Computed values

With r2SCAN+rVV10, we obtain for WMo2Te2S4 [P3m1] a mean Bader basin volume (W) of 13.3 Å³, a mean Bader basin volume (Mo) of 14.0 Å³, a mean Bader basin volume (Te) of 28.3 Å³ and a mean Bader basin volume (S) of 22.7 Å³.
With r2SCAN+U, we obtain for F6LiScV [P4_2nm, no. 102] a mean spins with what they induce (V) of 3 μB.
With r²SCAN, we obtain for AuCuHf [I4mm, no. 107] a shear modulus of 43.1 GPa, a Young's modulus of 119 GPa, a Poisson ratio of 0.38, a density of 14.6 g/cm³, a hydrostatic bulk modulus of 159 GPa and a universal anisotropy index of 6.6.
With r2SCAN+U shifted to the HSE06 gap, we obtain for ramsdellite MnO2 [Pnma] an onset of direct absorption at 1 per μm of 3.08 eV, a theoretical onset above band gap of 0.04 eV, an onset of direct absorption at 10 per μm of 3.65 eV, a direct absorption at 589 nm of 0.00 per μm and an efficiency of an ideal solar cell 0.5 μm thick by direct absorption of 3.6 %.